Q: What does r²SCAN+rVV10 give for the reaction Si-O-H* + GaMe3 → Si-O-GaMe2* + CH4 (next cycle's ligand exchange; following O-H* + SiCl4 → O-SiCl3* + HCl and then O-SiCl3* + H2O → O-SiCl2(OH)* + HCl and then O-SiCl2(OH)* + H2O → O-SiCl(OH)2* + HCl and then O-SiCl(OH)2* + H2O → O-Si(OH)3* + HCl; the grafted Si is bonded to one O of the surface) on α-cristobalite SiO2(101) with 4.9 single silanols per nm² (1.63 nm² cell)?
A: The zero-point correction to the activation barrier (from the adsorbed state) is -0.12 eV, the zero-point correction to the transition-state energy (relative to the separated reactants) is -0.05 eV, the zero-point correction to the adsorption energy before reaction is 0.06 eV and the zero-point correction to the reaction energy (from the separated reactants to the separated products) is 0.04 eV.